First-principles data

PBE run on zinc-blende strontium oxide (#216) finished: net magnetization = 0.0 μB per atom
r2SCAN run on bonaccordite (Ni₂FeO₅B) finished: net magnetization = 0.3 μB per atom
r2SCAN run on Ir₃Os₂Y (#191) finished: net magnetization = 0.5 μB per atom
PBE run on TaHfSi (#129) finished: net magnetization = 0.0 μB per atom
r2SCAN run on SnPt₂U₂ (#136) (remark: the magnetic order is undecided) finished: net magnetization = 0.0 μB per atom
r²SCAN+rVV10 run on GdPtCu3Zn (R3m) finished: net magnetization = 0.0 μB per atom
r2SCAN run on Ir₆Mn₆Tc (#123) finished: net magnetization = 0.0 μB per atom
PBEsol run on magnesium boron nitride (#194) finished: net magnetization = 0.0 μB per atom
r²SCAN+rVV10 run on BaMnF4 (Cmc21) finished: net magnetization = 0.0 μB per atom
HSE06 run on CrGeO₄ (#109) finished: net magnetization = 0.3 μB per atom
r²SCAN+rVV10 run on V₂P₂O₇ (#12) finished: net magnetization = 0.0 μB per atom
r2SCAN run on AuAgK₂F₈ (#69) finished: net magnetization = 0.0 μB per atom
r2SCAN run on CoFe₃PrSi₄ (#139) (remark: 4f moments left out) finished: net magnetization = 0.0 μB per atom
r2SCAN run on Ga₂RhMg₃Ho₃ (#189) (remark: 4f moments left out) finished: net magnetization = 0.0 μB per atom
r2SCAN run on Hf3Ni2IrAl3 (P-62m) finished: net magnetization = 0.0 μB per atom
r²SCAN+rVV10 run on Na₂HfO₆H₆ (#148) finished: net magnetization = 0.0 μB per atom
HSEsol run on LuCsSiS₄ (#12) finished: net magnetization = 0.0 μB per atom
r2SCAN run on vanadium dihydride (#194) finished: net magnetization = 0.0 μB per atom
HSE06 run on NaAg5F4 (I4mm) finished: net magnetization = 0.0 μB per atom
r²SCAN+rVV10 run on TaCuAg₂Se₄ (#111) finished: net magnetization = 0.0 μB per atom
HSEsol run on AgNaBrCl (#187) finished: net magnetization = 0.0 μB per atom
r2SCAN run on Ag3AuP6 (P-1) finished: net magnetization = 0.0 μB per atom
r2SCAN run on AlAgTi₂ (#123) (remark: the magnetic order is undecided) finished: net magnetization = 0.5 μB per atom
PBE run on AgNiF3 (Pm-3m) finished: net magnetization = 0.0 μB per atom